Simulation summary

monoclinic ordered Ge0.25Si0.75O2 (P2/m, no. 10), (001)-plane biaxial strain: +1% | HSE06@PBE | theoretical band gap: 5.31 eV